HSE06+D3(BJ) run on HF3 in #11 finished: calculated smallest direct gap = 5.748 eV, median energy of the optical transitions = 14.86 eV
TASK run on CH4N2Te in #18 finished: calculated smallest direct gap = 2.934 eV
GW (G0W0@HSE06) run on HgAuCsS2 in #67 finished: calculated smallest direct gap = 3.174 eV
HSE06+D3 run on CdSbO2F in #11 finished: calculated smallest direct gap = 3.176 eV, hole mass (harmonic mean over directions) = 0.809 m_e
HSE06+D3 run on C11H13ClN2O in #2, +0.5% uniaxial deformation along [100] finished: calculated smallest direct gap = 4.184 eV
HSE06+D3(BJ) run on C2I4O2Pt2 in C2/c, at 2 GPa finished: calculated smallest direct gap = 2.446 eV, hole mass (harmonic mean over directions) = 1.451 m_e
HSE06 run on Ga2CdSiO6 in #146 finished: calculated smallest direct gap = 4.037 eV
LDA run on Zr3Sr4O10 in #139, +2% uniaxial deformation along [100] finished: calculated smallest direct gap = 3.286 eV
LDA run on Cd4SeTeS2 in #38 finished: calculated smallest direct gap = 0.172 eV
HSE06 run on AlRbSbH in #186 finished: calculated smallest direct gap = 2.491 eV, shear modulus (Hill average) = 18.58 GPa, Young's modulus (Hill average) = 45.65 GPa, elastic constant C11 = 65.55 GPa, elastic constant C12 = 22.78 GPa, elastic constant C13 = 10.97 GPa
PBEsol+D3(BJ) run on C4H6O2 in #14, at p = 6 GPa finished: calculated smallest direct gap = 4.737 eV
HSE06@PBE run on Na2SeO4 in #63 finished: calculated smallest direct gap = 5.485 eV